compound & space group & case & method & remark & result \\
\hline
Ta-doped Σ5 (001) twist grain boundary of fcc Cu & - & substitutional (Cu replaced), solute loading 1.56 atoms per nm² & r2SCAN + Landauer transport & this method missed its lab check on pure metals' clean boundaries; may not be converged & impurity-induced excess boundary resistance (resistance × area) 0.362 fΩ m²; AR 0.520 fΩ m²; electron reflection coefficient R (mean) 36.5 %; Landauer conductance divided by cross-sectional area 0.7026 ×10¹⁵ S/m² \\
gaseous MoO2I & - & name: iododioxomolybdenum & binary-encounter-Bethe (BEB) theory on G0W0 levels//ωB97X-D3(BJ) & not checked against measurements & rate coefficient for ionization by electron impact (Maxwell–Boltzmann distribution, k_BT_e = 2 eV) 3.6e-16 m³/s; rate coefficient for ionization by electron impact (Maxwell–Boltzmann distribution, k_BT_e = 3 eV) 3e-15 m³/s; rate coefficient for ionization by electron impact (Maxwell–Boltzmann distribution, k_BT_e = 5 eV) 1.9e-14 m³/s; rate coefficient for ionization by electron impact (Maxwell–Boltzmann distribution, k_BT_e = 10 eV) 9.3e-14 m³/s \\
zinc-blende GaAs & - & complex of Sn replacing Ga and S replacing As, charge 0, C3v symmetry, local vibrational mode: the only one, 2-fold degenerate & r²SCAN & the structure may be metastable in r2SCAN & isotopic shift of the harmonic frequency on replacing the defect's ³²S with ³⁴S -6.6 cm⁻¹ \\
As₂Se₃ (amorphous) & - & one NO molecule, saddle point at a single cell's diffusion bottleneck, whose center is 1.83 Å from the closest atom of the guest-free glass, closest contact d(N–Se) = 2.56 Å & r2SCAN+rVV10 & a learned potential made the glass; the search can miss sites where the gas takes an electron or reacts; a lower path may be missing & overall charge on the molecule by Bader partitioning -0.25 e; integrated spin density on the molecule divided by the free-molecule value 0.91; bond length r of the molecule 1.185 Å; largest shift in position of a host atom 1.18 Å; strain energy stored in the glass 0.67 eV \\
aqueous conversion of [CeF4(OH)(H2O)2]⁻ (pentagonal bipyramidal, singlet) to [CeF4(OH)(H2O)]⁻ (octahedral, singlet) & - & reaction balanced with liquid water & LC-ωPBE-D3(BJ)/SMD//B3LYP-D4 with no outer waters & not checked against measurements & ΔG° at 25 °C -22.2 kJ mol⁻¹ \\
beta-Si₃N₄ & P6₃/m & complex of Hf replacing Si and Ge replacing Si, total magnetic moment 1 μB for q = -1 and 0 μB for q = -2, metastable configuration at q = -1 & HSE & it has rearranged away from the named sites; one charge is never the lowest (negative U) & mass-weighted lattice relaxation ΔQ between the -1 and -2 charge states 15.67 amu^½ Å; ΔR_max between charge states -1 and -2 1.08 Å \\
amorphous In-Ga-Zn oxide (In:Ga:Zn = 1:4:1) & - & O atom (bonded to 1 In and 2 Ga; 2.78 Å from the defect) at an O vacancy (charge +2; the missing O was bonded to 1 In and 2 Ga; nearest metals Ga at 2.1 Å, In at 2.1 Å, Ga at 2.6 Å, Ga at 3.0 Å and In at 3.5 Å) & HSE06 on r2SCAN geometries & such values missed their lab check; a learned potential made the glass & electric quadrupole coupling constant C_Q of the O-17 nucleus 4.70 MHz \\
amorphous SiO₂ surface carrying 4.1 × 10¹⁴ OH/cm² & - & band of the Si-O stretch of OH bonded to Si (mixed with the Si-O stretch of O bonded to Hf and Si; the higher in wavenumber of 2 such; one mode per cell) at the reacting site after the step O-H* + O-HfBr3* → (O)2HfBr2* + HBr (earlier: HfBr4 binds at O-H and loses Br as HBr), cell covering 1.5 square nanometres & rev-vdW-DF2 & not checked against measurements; one small patch, and a learned potential made the glass; the product may have lower forms & IR intensity per cell with the field normal to the surface 62 km/mol \\
reaction Al(EtCp)* → Al* + (EtCp)* on Al-terminated Ni2Al3(10-11) & - & - & optB88-vdW//rev-vdW-DF2 & this method puts whole depositions too far uphill & reaction energy relative to isolated adsorbed species, without coadsorbate interactions -0.81 eV \\
gaseous VH(vinyl)3⁻ & - & triplet, rearranged, anion of: hydridotrivinylvanadium & ωB97X-D3(BJ) & - & Hirshfeld charge on V 0.27 e; Hirshfeld atomic spin population of vanadium 1.87 \\
Sc:HfO₂ in the antipolar Pbca phase, 12.5 cation% Sc, with compensating V_O on 3.12% of O sites & - & in-plane cell vectors of the polar phase's (001) plane scaled by -2% biaxial strain, own orientation of lowest energy, one special quasi-random Hf₂₈Sc₄O₆₂ cell & r2SCAN+rVV10 & - & volume per cation 32.83 Å^3; average in-plane normal stress, (σ1 + σ2)/2, tension positive -1.2 GPa \\
substrate-free HfO₂ film 6 cation layers thick, cut parallel to the (001) plane of the antipolar Pbca crystal & - & orientation indexed to a 10.0 × 5.2 × 5.0 Å cell, clean slab, 1 substitutional Al at Hf sites with 1 interstitial H in each 52 Å² lateral cell, dopants one cation layer below the surface & PBEsol on r2SCAN+rVV10 geometries & the same calculation in r2SCAN+rVV10 missed its lab check; includes a lasting rearrangement of the host; includes a move of the H to the surface & E_seg (referenced to the film center, negative if favorable) -1.587 eV per Al \\
Ge/Ti co-substituted Pca2₁ ZrO₂ (Ge on 3.12% of cation sites, Ti on 3.12% of cation sites) & - & no applied stress, Zr₃₀GeTiO₆₄ quasirandom supercell (one configuration), homogeneous reversal via polar-spacer layer interchange & r2SCAN+rVV10 & - & average relative displacement of anions and cations on polarization reversal 0.513 Å; average effective charge carried by an anion during switching -1.95 e \\
amorphous In-Ga-O with In:Ga = 1:5 & - & O atom (bonded to 1 In and 2 Ga; 2.85 Å from the defect) (the lower in coupling of 2 such) at an O vacancy holding two H (charge +2; as one H on metal and a hydroxyl; the missing O was bonded to 3 Ga; nearest metals Ga at 1.9 Å, Ga at 1.9 Å, Ga at 3.1 Å, Ga at 3.8 Å and Ga at 3.9 Å) & HSE06 on r2SCAN geometries & such values missed their lab check; a learned potential made the glass & electric quadrupole coupling constant C_Q of the O-17 nucleus 4.94 MHz \\
hexagonal GaN & - & complex of Mn replacing Ga and Ca replacing Ga, total magnetization (μB): 3 for q = 0, 4 for q = -1 & HISS & - & mass-weighted lattice relaxation ΔQ between the 0 and -1 charge states 1.28 amu^½ Å; ΔR_max between charge states 0 and -1 0.15 Å \\
3C-SiC & - & Pb replacing C, net charge: +3, number of unpaired electrons: 3 & r²SCAN & - & d_Pb–Si (4 nearest Si) 2.41 Å; force constant k of the Pb–Si stretch (4 nearest Si atoms) 12.0 eV/Å² \\